DFT results

Calculations on gallium-site hafnium (Hf_Ga) in zinc-blende GaAs (electrically neutral, paramagnetic with 1 unpaired e⁻) with r2SCAN + T-matrix (remark: not checked against measurements; leaves out scattering by the defect's spin or reorientation; the force constants are rough; sensitive to a small gap between the defect's levels) yield a frequency of the lowest phonon-scattering resonance, sharp or broad, determined from scattering phase shifts of 1.5 THz. Calculations on the recoil ejection of As from the surface of uncovered InAs(110) substrate (single trajectory, topmost As bonded to 3 In atoms of the slab and given 6.863 eV of kinetic energy along the outward normal, 1.57 nm² supercell, T = 0 K) with r2SCAN molecular dynamics yield an As kinetic energy perpendicular to the surface at 13.93 fs of 6.07 eV, an As kinetic energy perpendicular to the surface at 25.8 fs of 4.81 eV, an As kinetic energy perpendicular to the surface at 42.39 fs of 3.20 eV, an As kinetic energy perpendicular to the surface at 62.58 fs of 2.12 eV, an As kinetic energy perpendicular to the surface at 86.14 fs of 1.47 eV and an As kinetic energy perpendicular to the surface at 112.88 fs of 1.09 eV.